Computed values

DFT-PBEsol gives intermetallic Pt2Al3 (space group P-3m1) a resistivity at 300 K of 6.2 μΩ cm.

MACE-MPA-0+D3(BJ) (machine-learned potential) predicts that BiSbTe2Br2 (space group Pm) has a highest zone-centre vibration of the computed cell of 172.4 cm⁻¹ and an energy of mixing from SbTeBr and BiTeBr in the P21/m structure of 0.814 meV/atom.

PET-OMAD-S (machine-learned potential) gives BaCdCuAs2 (space group I-4m2) a formation energy of -0.49 eV per atom.

r²SCAN+rVV10 gives RbBaAgVSe4 (space group I-4) a formation energy of -1.15 eV per atom.

MACE-MPA-0 (machine-learned potential) gives the potassium lanthanum titanium oxide KLaTi2O6 (space group Imm2) a volume of 12.2 Å³ per atom.

DFT-r2SCAN predicts that D022 MoNi3 (space group I4/mmm) has a formation energy of -0.03 eV per atom.

SCAN+rVV10 gives Sn2S3 (tin sesquisulfide) (space group R-3m) a density of states within about 0.2 eV of the Fermi level of 0.233 states/eV per atom.

vdW-DF2 gives intermetallic VFeIrPt (space group Pmmm) (remark: doubtful) a net magnetic moment of 0.41 μB per atom.

DFT-HSE06 gives GeTe (germanium telluride) (space group I4/m) a calculated smallest direct gap of 0.649 eV.

DFT-r2SCAN gives intermetallic HfZrGa (space group P63/mmc) a resistivity from phonons at 300 K (in the basal plane) of 76.56 μΩ cm, a resistivity from phonons at 300 K (along c) of 29.12 μΩ cm, an electron-phonon coupling constant λ of 0.713 and an electrons' mean free path at 300 K of 2.415 nm.

DFT-r2SCAN predicts that intermetallic IrPdCuAl (space group F-43m) (uniaxial strain ∥ [110]: +1%) has a density of 12.08 g/cm³, a mean distance to the nearest neighbour of 2.581 Å, a shortest distance from Cu to its first shell of neighbours of 2.583 Å, a longest distance from Cu to its first shell of neighbours of 2.597 Å and a mean transverse strain of -0.316 %.

rVV10 predicts that Sn2ZrSiO6 (space group R3) has a volume of 15.7 Å³ per atom.

PET-OMat-S (machine-learned potential) gives V4AuC2P (space group P-6m2) a shear modulus (Hill average) of 89.33 GPa, a Young's modulus (Hill average) of 231.3 GPa, an elastic constant C11 of 306.4 GPa, an elastic constant C12 of 103.0 GPa, an elastic constant C13 of 145.2 GPa and an elastic constant C33 of 294.9 GPa.

DFT-r2SCAN gives the magnesium gold aluminum telluride Mg2AuAlTe4 (space group I-42m) a hole mass (harmonic mean over directions) of 0.442 m_e.

r²SCAN+SOC gives Sc2Ru3In (space group Cmmm) a density of states within about 0.2 eV of the Fermi level of 0.935 states/eV per atom.

DFT-HSE06 gives ordered In0.6Ga0.4P0.4Sb0.6 (space group R3m) a formation energy of -0.20 eV per atom.

PET-MAD-S 1.6 (machine-learned potential) gives the strontium yttrium fluoride SrYF5 (space group P-1) (remark: without LO-TO splitting) a highest zone-center phonon frequency of 478 cm⁻¹.

DFT-PBEsol predicts that the calcium cadmium fluoride CaCd3F8 (space group Pm-3m) has a volume of 13.2 Å³ per atom.

DFT (LDA) gives Rb3TeF (space group Pm-3m) ((001)-plane biaxial strain: +1%) a calculated band gap of 2.13 eV.

LDA (VWN) predicts that InP (indium phosphide) (space group P4/nmm) (remark: doubtful) has a density of states within about 0.2 eV of the Fermi level of 0.367 states/eV per atom and a mean Fermi velocity of 3.565 10⁵ m/s.

DFT-PBEsol gives BaSrLa4Ca2O10 (space group I422) a hole mass (harmonic mean over directions) of 3.558 m_e.

DFT (LDA) gives intermetallic Rh4Cu (space group I4/m) a density of states within about 0.4 eV of the Fermi level of 1.311 states/eV per atom.

DFT (LDA) predicts that intermetallic Mo2IrNi (space group Pmmm) has a density of states within about 0.2 eV of the Fermi level of 0.740 states/eV per atom and a mean Fermi velocity of 3.873 10⁵ m/s.

DFT-r2SCAN predicts that intermetallic Pd5In (space group P2/m) has a lattice constant a of 3.954 Å, a lattice constant b of 4.014 Å, a lattice constant c of 6.215 Å, a density of 11.49 g/cm³, a mean distance to the nearest neighbour of 2.776 Å and a mean distance from In to its 12 nearest neighbours of 2.811 Å.